Q: What does HISS give for a carbon dangling bond (C on a top-layer Si site, with three C neighbors) near the interface between SiO2 and the polar faces of 4H-SiC (model 4) (0.9 Å into the 4H-SiC from interface 1, the Si face, (0001), of 4H-SiC against SiO2, total charge -1, reaction: C-H → bare C + H in a nearby bond) (remark: one path at one site in one model; the bonds that change differ from those named; the same calculation in HSE06 missed its lab check)?
A: The energy of the transition state relative to the neutral passivated site alone and an electron at the conduction edge of 4H-SiC is 5.17 eV.